epsilon-HfH₂ by GGA-PBE => density of states N(E) averaged over approximately EF ± 0.2 eV 0.175 states/eV per atom, Voigt–Reuss–Hill shear modulus 35.25 GPa, Hill-averaged Young's modulus 97.97 GPa, C11 244.3 GPa, C12 103.9 GPa, C13 117.5 GPa
Zr₂TaHfN₄ (P6̄m2, hexagonal), using the Zr₂TaNbN₄ cell parameters by r²SCAN => density of states N(E) averaged over approximately EF ± 0.2 eV 0.353 states/eV per atom